Calculated properties

Calculations on the neutral point defect H(i) in PdPtSb2 in P-3m1 (36-atom cell) with WC yield a N(E) within ~0.4 eV of E_F of 0.488 states/eV per atom.
Calculations on TiRhCoSn in F-43m with PBEsol+DMFT (remark: not the ground state) yield a theoretical band-gap energy of 0.00 eV.